Calculated properties

* O-adsorbed monolayer MoS2 at a coverage of 0.7 O nm⁻², reaction H2O(g) → O(surface) + H2(g), A = 1.40 nm² per surface cell: r2SCAN+rVV10 (remark: not checked against measurements) mean reaction energy (from zero up to this coverage) 1.93 eV
* Cu(111) slab, initially bare, with Cl surface coverage of 13.7 atoms per square nanometre, reaction 1/2 Cl2(g) → Cl(surface), A = 0.66 nm² per surface cell: rev-vdW-DF2//r2SCAN+rVV10 (remark: r2SCAN+rVV10 missed its lab check; a rebuilt layer, which a real surface needn't reach) mean reaction energy (from zero up to this coverage) -1.40 eV, mean reaction energy (from 9.1 per nm² up to this coverage) -1.01 eV
* Rh(100) slab, initially bare, with O surface coverage of 3.5 atoms per square nanometre, reaction H2O(g) → O(surface) + H2(g), A = 1.15 nm² per surface cell: RPBE//r2SCAN+rVV10 (remark: r2SCAN+rVV10 missed its lab check) mean reaction energy (from zero up to this coverage) 0.66 eV
* silicon (110), monolayer hydrogen-terminated (one H per top Si atom), after 0.8 H per nm² are replaced by bromine, reaction H(surface) + 1/2 Br2(g) → Br(surface) + 1/2 H2(g), A = 1.25 nm² per surface cell: r2SCAN+rVV10 (remark: this method missed its lab check on metals) mean reaction energy (from zero up to this coverage) -1.41 eV
* initially bare Ge(100), with buckled dimers (p(2×2)), after adsorbing 12.5 O per nm², reaction O(g) → O(surface), 1.28 nm² cell: r2SCAN+rVV10 (remark: this method missed its lab check on metals; a rebuilt layer, which a real surface needn't reach) mean reaction energy (from zero up to this coverage) -5.62 eV
* Ru(10-10) slab, initially bare, with O surface coverage of 17.4 atoms per square nanometre, reaction H2O(g) → O(surface) + H2(g), A = 0.92 nm² per surface cell: rev-vdW-DF2//r2SCAN+rVV10 (remark: r2SCAN+rVV10 missed its lab check; a rebuilt layer, which a real surface needn't reach; r2SCAN+rVV10's magnetism here may be an artefact) mean reaction energy (from zero up to this coverage) 0.34 eV
* initially bare anatase TiO2(101), after replacing 7.8 O per nm² by 2 Cl each, reaction O(surface) + 2 HCl(g) → 2 Cl(surface) + H2O(g), 1.16 nm² cell: r2SCAN+rVV10 (remark: not checked against measurements; a rebuilt layer, which a real surface needn't reach) mean reaction energy (from zero up to this coverage) -0.53 eV, mean reaction energy (from 5.2 per nm² up to this coverage) -0.10 eV
* Pt(111) slab, initially bare, with O surface coverage of 15.0 atoms per square nanometre, reaction 1/2 O2(g) → O(surface), A = 0.80 nm² per surface cell: rev-vdW-DF2//r2SCAN+rVV10 (remark: r2SCAN+rVV10 missed its lab check; a rebuilt layer, which a real surface needn't reach; r2SCAN+rVV10's magnetism here may be an artefact) mean reaction energy (from zero up to this coverage) -0.85 eV, mean reaction energy (from 11.2 per nm² up to this coverage) -0.63 eV